DFT results

We ran r2SCAN on a Ga atom (bonded to 5 O; 3.39 Å from the defect) at interstitial H (charge -1; as H on metal; nearest metals Ga at 1.6 Å, Zn at 2.3 Å, Zn at 2.5 Å, In at 3.1 Å and Ga at 3.1 Å) in amorphous InGaZnO4 (cooled at 270 K/ps) (remark: such values missed their lab check; a learned potential made the glass; usually not the lowest form at this charge) and found that its gallium-71 quadrupolar coupling C_Q is -17.1 MHz and its EFG tensor asymmetry is 0.65.